{"formula": "Tl2CdMoF6", "sg": "Fm-3m", "xc": "HSE06 hybrid DFT", "sizes of the largest moments within atomic spheres (Mo) [μB]": 1.79}
{"formula": "Cu6ZnO8", "sg": "Fm-3m, No. 225", "xc": "HSE06 hybrid DFT", "sizes of the largest moments within atomic spheres (Cu) [μB]": 0.69}
{"formula": "Ba5Fe3W2O15", "sg": "C2/m, No. 12", "xc": "HSE06 hybrid DFT", "sizes of the largest moments within atomic spheres (Fe) [μB]": 3.98, "sizes of the largest moments within atomic spheres (O) [μB]": 0.13}
{"formula": "CoMn3O8", "sg": "P63mc", "xc": "HSE06 hybrid DFT", "sizes of the largest moments within atomic spheres (Mn) [μB]": 2.62, "sizes of the largest moments within atomic spheres (Co) [μB]": 0.98}
{"formula": "Ba3Fe2HfO8", "sg": "P-3m1", "xc": "HSE06 hybrid DFT", "sizes of the largest moments within atomic spheres (Fe) [μB]": 3.67, "sizes of the largest moments within atomic spheres (O) [μB]": 0.26}
{"formula": "CaYV2O6", "sg": "Pc", "xc": "HSE06 hybrid DFT", "sizes of the largest moments within atomic spheres (V) [μB]": 1.46}
{"formula": "MgV3(SO4)6", "sg": "P1, No. 1", "xc": "HSE06 hybrid DFT", "sizes of the largest moments within atomic spheres (V) [μB]": 1.56}
{"formula": "Cu3Ni3Se8", "sg": "R-3m", "xc": "HSE06 hybrid DFT", "sizes of the largest moments within atomic spheres (Ni) [μB]": 1.01, "sizes of the largest moments within atomic spheres (Cu) [μB]": 0.16, "sizes of the largest moments within atomic spheres (Se) [μB]": 0.14}
{"formula": "Sm6TcO12", "sg": "R-3", "xc": "HSE06 hybrid DFT", "remark": "4f moments left out", "sizes of the largest moments within atomic spheres (Tc) [μB]": 0.58}
{"formula": "Sr3CoTaO7", "sg": "Aea2", "xc": "HSE06 hybrid DFT", "sizes of the largest moments within atomic spheres (Co) [μB]": 2.94, "sizes of the largest moments within atomic spheres (O) [μB]": 0.14}
{"formula": "La2NiMnO6 (lanthanum nickel manganite)", "sg": "Fm-3m, No. 225", "xc": "HSE06 hybrid DFT", "sizes of the largest moments within atomic spheres (Mn) [μB]": 2.70, "sizes of the largest moments within atomic spheres (Ni) [μB]": 1.64, "experiment": "La2NiMnO6 (double perovskite): ordered moment 3 μB (ceramic, for Mn, neutron diffraction), ordered moment 1.9 μB (ceramic, for Ni, neutron diffraction)"}
{"formula": "Mn2SnBr6", "sg": "C2/m, No. 12", "xc": "HSE06 hybrid DFT", "sizes of the largest moments within atomic spheres (Mn) [μB]": 4.57}
{"formula": "Ac3Cu2MnO9", "sg": "P-3m1, No. 164", "xc": "HSE06 hybrid DFT", "sizes of the largest moments within atomic spheres (Mn) [μB]": 2.70, "sizes of the largest moments within atomic spheres (Cu) [μB]": 0.86, "sizes of the largest moments within atomic spheres (O) [μB]": 0.29}
{"formula": "Cu2O3", "sg": "Ia-3", "xc": "HSE06 hybrid DFT", "sizes of the largest moments within atomic spheres (Cu) [μB]": 1.04, "sizes of the largest moments within atomic spheres (O) [μB]": 0.17}
{"formula": "K3In3RhO8", "sg": "R-3m, No. 166", "xc": "HSE06 hybrid DFT", "sizes of the largest moments within atomic spheres (Rh) [μB]": 0.64}
{"formula": "Cu2InIrO6", "sg": "C2/c, No. 15", "xc": "HSE06 hybrid DFT", "sizes of the largest moments within atomic spheres (Cu) [μB]": 0.71, "sizes of the largest moments within atomic spheres (O) [μB]": 0.29}
{"formula": "Ca2MnO4 (dicalcium manganate)", "sg": "Cmce, No. 64", "xc": "HSE06 hybrid DFT", "sizes of the largest moments within atomic spheres (Mn) [μB]": 2.53, "experiment": "Ca2MnO4 (K2NiF4 type): ordered moment 2 μB (for Mn, neutron diffraction)"}
{"formula": "BaMn2Si2O7", "sg": "C2/c, No. 15", "xc": "HSE06 hybrid DFT", "sizes of the largest moments within atomic spheres (Mn) [μB]": 4.16}
{"formula": "Mn4OF8", "sg": "Cc, No. 9", "xc": "HSE06 hybrid DFT", "sizes of the largest moments within atomic spheres (Mn) [μB]": 4.21}
{"formula": "Sr14Fe14O39", "sg": "P1, No. 1", "xc": "HSE06 hybrid DFT", "sizes of the largest moments within atomic spheres (Fe) [μB]": 3.85, "sizes of the largest moments within atomic spheres (O) [μB]": 0.20}
{"formula": "CrTiMoO6", "sg": "P4_2nm, No. 102", "xc": "HSE06 hybrid DFT", "sizes of the largest moments within atomic spheres (Cr) [μB]": 2.45, "sizes of the largest moments within atomic spheres (Mo) [μB]": 0.57}
{"formula": "KAlVF6", "sg": "Imma", "xc": "HSE06 hybrid DFT", "sizes of the largest moments within atomic spheres (V) [μB]": 2.26}
{"formula": "Li5NiOF5", "sg": "P4/mmm, No. 123", "xc": "HSE06 hybrid DFT", "sizes of the largest moments within atomic spheres (Ni) [μB]": 1.69}
{"formula": "CuMg14VO16", "sg": "Pmmm, No. 47", "xc": "HSE06 hybrid DFT", "sizes of the largest moments within atomic spheres (V) [μB]": 1.80, "sizes of the largest moments within atomic spheres (Cu) [μB]": 0.32}